DFT results

According to DFT (PBEsol), WMoN2 (P-3m1) (+3.6% biaxial strain in the (0001) plane) has a cell length a of 2.929 Å, a unit cell dimension c of 5.572 Å, a D_calc of 12.35 g/cm3, a mean distance to the closest neighbouring atom of 2.188 Å, a minimum first-shell distance around W of 2.184 Å and a longest W–neighbour distance in the first coordination sphere of 2.184 Å. At the DFT-LDA level, Ti2CO2 (I-4m2) (cell parameters taken from Ge2CO2) shows a calculated lowest direct band-gap energy E_dir of 1.057 eV. At the hybrid DFT (HSE06) level, ScGaAl2O6 (P-3m1) (cell parameters taken from ScInAl2O6) shows a calculated E_gap of 4.2 eV. According to DFT (PBEsol), InVO3 (R3c) has a DOS near EF (about ±0.2 eV) of 0.605 states/eV per atom, a spin polarisation in the vicinity of the Fermi level of 96.78 % and a maximum spin magnetic moment on a single atom of 1.455 Bohr magnetons. According to DFT-LDA, LuAu2B2C (I4/mmm) has a DOS near EF (about ±0.2 eV) of 0.229 states/eV per atom. According to DFT (PBE), HoB2 (P6/mmm) (-2% biaxial strain in the (0001) plane) (remark: doubtful) has a DOS near EF (about ±0.2 eV) of 0.801 states/eV per atom and a spin polarisation in the vicinity of the Fermi level of -47.62 %. According to DFT (PBEsol), titanium(IV) oxide (P42/nmc) has a calculated lowest direct band-gap energy E_dir of 2.502 eV. Experimentally, TiO2 (anatase, I41/amd) has a smallest direct gap of 3.5 eV. At the WC level, VRuO3 (R3c) shows a maximum spin magnetic moment on a single atom of 1.087 Bohr magnetons.